DFT results

crystal & space group & system & theory & remark & result & expt. \\
\hline
Cs2PdH4 & P42/mnm & - & r2SCAN & - & mean electronic dielectric constant ε∞ 2.787; directionally averaged long-wavelength refractive index 1.669; refractive index difference ne − no 0.016 & - \\
CaZnGeSe4 & I-4 & - & r²SCAN+D3(BJ)-ATM & - & mean electronic dielectric constant ε∞ 5.488; directionally averaged long-wavelength refractive index 2.343; refractive index difference ne − no -0.095 & - \\
Ba2Ag5SbSe5S & Cm & - & PBEsol & doubtful & mean electronic dielectric constant ε∞ 11.47; directionally averaged long-wavelength refractive index 3.386 & - \\
ordered AgAlSe₁.₅S₀.₅ & C2, #5 & - & PBEsol & doubtful & mean electronic dielectric constant ε∞ 7.038; directionally averaged long-wavelength refractive index 2.653 & - \\
LiLa₂TaS₄O₂ & P1, #1 & - & r²SCAN+D3(BJ)-ATM & - & mean electronic dielectric constant ε∞ 6.117; directionally averaged long-wavelength refractive index 2.473 & - \\
Sn₂GeS₃Se₃ & P3m1, #156 & - & r²SCAN+D3(BJ)-ATM & doubtful & mean electronic dielectric constant ε∞ 8.426; directionally averaged long-wavelength refractive index 2.903 & - \\
Tl3AsO4 & P63 & - & r2SCAN & - & mean electronic dielectric constant ε∞ 4.250; directionally averaged long-wavelength refractive index 2.062; refractive index difference ne − no 0.046 & - \\
Cs₂NbOF₅ & I4mm, #107 & - & PBEsol & - & mean electronic dielectric constant ε∞ 2.280; directionally averaged long-wavelength refractive index 1.510; refractive index difference ne − no 0.040 & - \\
BaGa₂Se₂Te₂ & Cccm, #66 & - & r²SCAN+D3(BJ)-ATM & - & mean electronic dielectric constant ε∞ 6.270; directionally averaged long-wavelength refractive index 2.504 & - \\
ordered Hg₀.₂₅Mg₀.₇₅Te & Amm2, #38 & +2% strain applied along the [001] axis & r2SCAN & doubtful & mean electronic dielectric constant ε∞ 6.377; directionally averaged long-wavelength refractive index 2.525 & - \\
Rb₂NbSeBr₃F₂ & Fmm2, #42 & - & PBEsol & - & mean electronic dielectric constant ε∞ 3.481; directionally averaged long-wavelength refractive index 1.866 & - \\
LuInB₂O₆ & R-3, #148 & - & r²SCAN+D3(BJ)-ATM & - & mean electronic dielectric constant ε∞ 3.344; directionally averaged long-wavelength refractive index 1.829; refractive index difference ne − no -0.092 & - \\
MgZn5S3Se3 & P3m1 & -1.2% biaxial strain in the (0001) plane & r²SCAN+D3(BJ)-ATM & - & mean electronic dielectric constant ε∞ 5.518; directionally averaged long-wavelength refractive index 2.349; refractive index difference ne − no 0.002 & - \\
Cs₂CaI₂Cl₂ & I4/mmm, #139 & - & PBEsol & - & mean electronic dielectric constant ε∞ 2.818; directionally averaged long-wavelength refractive index 1.679; refractive index difference ne − no -0.061 & - \\
Cs2LaBiS4 & P2/m & - & r2SCAN & - & mean electronic dielectric constant ε∞ 5.493; directionally averaged long-wavelength refractive index 2.344 & - \\
ZrGeO₄ & I4₁/amd, #141 & - & PBEsol & - & mean electronic dielectric constant ε∞ 4.519; average κL at 300 K 14.14 W/m-K; in-plane (⊥ c) lattice thermal conductivity at 300 K 13.34 W/m-K; κph ∥ c at 300 K 15.76 W/m-K; mean κ_lat of the monoisotopic crystal at T = 300 K 14.38 W/m-K; directionally averaged long-wavelength refractive index 2.126 & - \\
CsRbLi₄Cl₆ & C2/m, #12 & - & PBEsol & - & mean electronic dielectric constant ε∞ 2.769; directionally averaged long-wavelength refractive index 1.664 & - \\
KICl₂ & C2/c, #15 & - & PBEsol & - & mean electronic dielectric constant ε∞ 2.958; directionally averaged long-wavelength refractive index 1.720 & - \\
HfTiN₂O & I4mm, #107 & biaxial ε∥ = -1.6%, (110) plane & PBEsol & doubtful & mean electronic dielectric constant ε∞ 7.694; directionally averaged long-wavelength refractive index 2.774 & - \\
ordered Mg₀.₂₅Cd₀.₂₅Zn₀.₅S & Cm, #8 & - & r2SCAN & - & mean electronic dielectric constant ε∞ 4.986; directionally averaged long-wavelength refractive index 2.233 & - \\
Ba₃Mg₃SbAs₂H₃ & R3, #146 & - & r2SCAN & - & mean electronic dielectric constant ε∞ 7.384; directionally averaged long-wavelength refractive index 2.717; refractive index difference ne − no -0.116 & - \\
MgHgZnS₃ & Cm, #8 & - & PBEsol & doubtful & mean electronic dielectric constant ε∞ 6.261; average κL at 300 K 3.237 W/m-K; mean κ_lat of the monoisotopic crystal at T = 300 K 3.282 W/m-K; directionally averaged long-wavelength refractive index 2.502 & - \\
InAlB2P4 & Pmm2 & - & AK13 & doubtful & mean electronic dielectric constant ε∞ 8.986; directionally averaged long-wavelength refractive index 2.998 & - \\
HgSb₂S₂Cl₂ & C2/m, #12 & same cell size and shape as HgSb₂Se₂Cl₂ & PBEsol & doubtful & mean electronic dielectric constant ε∞ 8.636; directionally averaged long-wavelength refractive index 2.939 & - \\
In2GaAl2N5 & R3m & +1% uniaxial strain along [1-100] & r2SCAN & doubtful & mean electronic dielectric constant ε∞ 5.763; directionally averaged long-wavelength refractive index 2.401 & - \\
Sc₂Se₂Te & Immm, #71 & - & AK13 & - & mean electronic dielectric constant ε∞ 8.742; directionally averaged long-wavelength refractive index 2.957 & - \\
MgAg₂SiTe₄ & I-4, #82 & - & EV93 & doubtful & mean electronic dielectric constant ε∞ 8.003; directionally averaged long-wavelength refractive index 2.829 & - \\
ordered CaAl₁.₅Ga₀.₅Te₄ & Pm, #6 & - & PBEsol & doubtful & mean electronic dielectric constant ε∞ 9.249; directionally averaged long-wavelength refractive index 3.041 & - \\
MgAl2O4 spinel & Fd-3m & - & r²SCAN+D3(BJ) & - & mean electronic dielectric constant ε∞ 2.897; directionally averaged long-wavelength refractive index 1.702; refractive index difference ne − no 0.000 & electronic permittivity 2.96 (square of refractive index), refractive index 1.718 (spinel, at 589 nm, red gem spinel) \\
Cs₂PbBr₃I & I4mm, #107 & - & LDA & doubtful & mean electronic dielectric constant ε∞ 3.950; directionally averaged long-wavelength refractive index 1.988 & - \\
InAl₂NP₂ & Imm2, #44 & - & EV93 & - & mean electronic dielectric constant ε∞ 7.746; directionally averaged long-wavelength refractive index 2.783 & - \\
CsRbGeBr₂Cl₂ & I4mm, #107 & - & PBEsol & doubtful & mean electronic dielectric constant ε∞ 5.209; directionally averaged long-wavelength refractive index 2.282 & - \\